{"formula": "CrMn3P4", "sg": "Pm", "xc": "r2SCAN", "maximum on-site magnetic moment [μ_B]": 3.07, "magnetisation μ0M [T]": 0.02, "absolute value of the spin polarization at EF [%]": 13, "FM stabilisation energy against the most favourable competing order [meV per magnetic atom]": -8}
{"formula": "LuUF6", "sg": "P21/m", "xc": "r2SCAN", "remark": "the magnetic order is undecided", "maximum on-site magnetic moment [μ_B]": 2.53, "magnetisation μ0M [T]": 0.34, "FM stabilisation energy against the most favourable competing order [meV per magnetic atom]": 0.0}